First-principles data

formula  symmetry  observed  method  ion-clamped dielectric constant from the r2SCAN meta-GGA
O₂₆Sn₇Ti₆  #15  -  r2SCAN, on the structure from r2SCAN  4.99
galena (PbS)  -  electronic permittivity 17.9 (298 K)  r2SCAN, on the structure from HSE06  14.07
AsIn₃O₈RuSi₂Sn₃  #146  -  r2SCAN, on the structure from r2SCANh  8.12
AsNaO₇P₂  #1  -  r2SCAN, on the structure from r2SCAN  2.97
Ga₄PbS₄  #205  -  r2SCAN, on the structure from HSEsol  8.09
Bi8Zr3Ti5O28  P1  -  r2SCAN, on the structure from HSE06  5.60